Calculated properties

Crystal, Case, Functional, Remark, Result
bond scission in SiBrCl2* yielding SiBrCl* + Cl* on Si-terminated HfSi(210) (axes chosen so that b < c < a), -, optB88-vdW//rev-vdW-DF2, not checked against measurements, reaction energy with each species adsorbed separately -0.37 eV
RuAl(110) with 4.0 F per nm² on its terrace, "etch step *RuF + *F → RuF2(g) (the Ru is an adatom, and takes F from the terrace), 1.00 nm² cell", RPBE//r2SCAN+rVV10, not checked against measurements; its electronic state is in doubt; r2SCAN+rVV10's magnetism here may be an artefact, "reaction energy excluding product desorption 1.03 eV; reaction energy, final state the adsorbed product in its most stable form found 0.33 eV"
AlClI* → AlI* + Cl* on the Al-terminated NiAl(100) surface, -, r2SCAN+rVV10//rev-vdW-DF2, this method puts whole depositions too far uphill, reaction energy with each species adsorbed separately -0.58 eV
dissociation step *Mo(C6H6)2 → *Mo(C6H6) + *C6H6 on the (111) facet of Mo, -, optB88-vdW//rev-vdW-DF2, this method puts whole depositions too far uphill, reaction energy with each species adsorbed separately -4.08 eV
Cl-covered Ru(10-10) (6.5 Cl atoms per nm² on the terrace), "etch step *RuCl3 + *Cl → RuCl4(g) (the Ru is an adatom, and takes Cl from the terrace), periodic surface cell, 0.92 nm² in area", RPBE//r2SCAN+rVV10, not checked against measurements; its electronic state is in doubt; r2SCAN+rVV10's magnetism here may be an artefact, reaction energy excluding product desorption 0.31 eV
elementary step AlBrI3* → AlBrI2* + I* on D0₂₃-type ZrAl3(110) with Al termination, -, rev-vdW-DF2, this method puts whole depositions too far uphill, reaction energy with each species adsorbed separately -1.36 eV
In2O3 in the amorphous state, "reaction In-O + HCl → In-Cl + H-O of one molecule with one In-O bond, one typical site with d(In–O) = 2.27 Å, CN(attacked In) = 5 O, CN(leaving O) = 4 In, ∠In–O–In = 89°, 92° and 115° to this bond", r2SCAN+rVV10, this method missed its lab check on reaction energies; a learned potential made the glass; other bonds change too; the search is unsure in glasses with a metal; the molecule falls apart with no barrier, E(product) − E(empty glass) − E(free molecule) 0.99 eV
reaction Al(CH3CH(CH2)CH3)2(dmap)* → Al(CH3CH(CH2)CH3)2* + dmap* on Al/Cu-terminated η2-CuAl(001) (axes b < c < a), dmap: 1-dimethylamino-2-propoxide, rev-vdW-DF2, this method puts whole depositions too far uphill, reaction energy with each species adsorbed separately 0.38 eV
"Ge(111) with a full layer of Br, one on each top Ge atom", "etch step (*Ge)2GeBr2 + F(g) → (*Ge)GeBr2F + *Ge• (F• breaking the Ge-Ge back bond; once the site has reacted with 1 Br2), periodic surface cell, 1.25 nm² in area", RPBE//r2SCAN+rVV10, not checked against measurements; an adsorbed atom starts beneath the surface; includes the strain of a crowded layer; other bonds change too, reaction energy from the separated reactants to the product -5.88 eV
"bare Si(001)-(2×1) surface, biaxial strain −3.0%", "reaction In (second layer) + Si (top layer) → In (top layer) + Si (second layer) (direct exchange between the top two layers; the two bonded atoms swap places directly, with no adatom or vacancy to help), slab model with a 2.22 nm² lateral cell", RPBE//r2SCAN+rVV10, not checked against measurements; the surface rearranged as it relaxed, energy of reaction -0.89 eV
H transfer to the surface (SiH3Cl* → SiH2Cl* + H*) on the Si-terminated NiSi2(111) slab with a preadsorbed Cl layer of 9.5 atoms nm⁻², slab area 1.15 × 10⁻¹⁴ cm² per cell, r2SCAN+rVV10//rev-vdW-DF2, "not checked against measurements; the surface itself rearranges; the layer rearranges into a higher form than its reference, and a lower one may exist", reaction energy with each species adsorbed separately 0.65 eV
SiH* → H* + Si* on Ir(100), -, optB88-vdW//rev-vdW-DF2, not checked against measurements, reaction energy with each species adsorbed separately -0.09 eV
elementary step HCOOH* → HCOO* + H* on Rh(111) precovered with 1.3 cyclopentadienyl groups per nm², slab area 1.57 × 10⁻¹⁴ cm² per cell, r2SCAN+rVV10//rev-vdW-DF2, not checked against measurements; the slab's lower magnetic state isn't used, reaction energy with each species adsorbed separately -0.97 eV
fluorinated (-111)-oriented slab of monoclinic ZrO2 with 18.0 × 10¹⁴ fluorine atoms per cm², "ligand transfer F* + CCl4 → Cl* + CFCl3, which hands Cl to a top Zr atom (originally bonded to 5 F and 3 O), periodic surface cell, 1.33 nm² in area", r2SCAN+rVV10, "not checked against measurements; other bonds change too; the product has a lower form; the starting site has a lower form; the surface is metastable, as it has a lower form", "E_rxn, isolated reactants to isolated products 0.94 eV; reaction energy of the product desorption step 0.49 eV"
splitting of surface-bound AlH(CH3)2 into surface-bound Al(CH3)2 and H on the Al/Co-terminated (110) face of CoAl already carrying 6.6 CO adsorbates per square nanometer, slab area 0.91 × 10⁻¹⁴ cm² per cell, r2SCAN+rVV10//rev-vdW-DF2, this method puts whole depositions too far uphill; the slab's lower magnetic state isn't used, reaction energy with each species adsorbed separately -0.29 eV
α-cristobalite SiO2(101) with 4.9 single silanols per nm², "etch step (*O)SiF2(CH3) + HF(g) + NH3(g) → *OH + NH3(g) + SiF3(CH3)(g) (HF breaking the last Si-O back bond, with NH3 as the proton's relay), 1.63 nm² cell", HSE06-D3(BJ)//r2SCAN+rVV10 with a ωB97M-V cluster correction, not checked against measurements, E(separated products) − E(separated reactants) 0.08 eV; reaction energy from separated reactants to adsorbed products -1.04 eV; energy to remove the two co-adsorbed product molecules to the gas phase 1.12 eV